First-principles data

With r2SCAN-L, we obtain for LaPt3Al2 (space group P6/mmm) (remark: doubtful) a N(E) within ~0.4 eV of E_F of 0.457 states/eV per atom.

Calculations on Mg2ScAg3 (space group P4/mmm) with GAM yield a N(E) within ~0.4 eV of E_F of 0.627 states/eV per atom.

With LDA, we obtain for Mn3Pb (space group P4mm, #99) a N(E) within ~0.4 eV of E_F of 1.011 states/eV per atom and a highest spin magnetic moment among all atomic sites of 2.102 μ_B.

Calculations on In2Ga2N3Sb (space group Pm, #6) with GGA-PBEsol yield a N(E) within ~0.4 eV of E_F of 0.145 states/eV per atom, a Voigt–Reuss–Hill shear modulus of 37.64 GPa, an isotropic Young's modulus in the Voigt–Reuss–Hill (VRH) scheme of 100.7 GPa, a Poisson's ratio ν_H in the Hill approximation of 0.338, a longitudinal wave velocity of the polycrystalline aggregate of 4.843 km/s and a polycrystalline shear wave velocity of 2.398 km/s.

Calculations on Mo2Al (space group P-3m1, #164) with GAM yield a N(E) within ~0.4 eV of E_F of 0.545 states/eV per atom and a highest Γ-point phonon frequency of the simulation cell of 388.6 1/cm.

With rSCAN, we obtain for HfTa4NbC6 (space group P3m1) a N(E) within ~0.4 eV of E_F of 0.288 states/eV per atom.

Calculations on Co3Si (space group Pm-3m, #221) with HSE yield a N(E) within ~0.4 eV of E_F of 0.263 states/eV per atom, a DOS spin polarization near E_F of -3.42 %, a highest Γ-point phonon frequency of the simulation cell of 354.3 1/cm and a highest spin magnetic moment among all atomic sites of 1.790 μ_B.

Calculations on CaMgAu2 (space group C2/m, #12) with SG4 yield a N(E) within ~0.4 eV of E_F of 0.435 states/eV per atom.

With r2SCAN+SOC, we obtain for Y2B3C (space group Imm2) a N(E) within ~0.4 eV of E_F of 0.217 states/eV per atom.

With r2SCAN+SOC, we obtain for Ba4CuAu3 (space group P-6m2, #187) a N(E) within ~0.4 eV of E_F of 0.733 states/eV per atom and a mixing enthalpy with respect to P63/mmc BaCu and P63/mmc BaAu of -14.92 meV per atom.

With GGA-PBEsol, we obtain for Pt4Ag (space group C2/m, #12) a N(E) within ~0.4 eV of E_F of 1.188 states/eV per atom and a highest Γ-point phonon frequency of the simulation cell of 219.8 1/cm.

With HSE, we obtain for Sr2PdPtAs2 (space group Pc) a N(E) within ~0.4 eV of E_F of 0.338 states/eV per atom and a mixing enthalpy with respect to I41md SrPtAs and I41md SrPdAs of -3.797 meV per atom.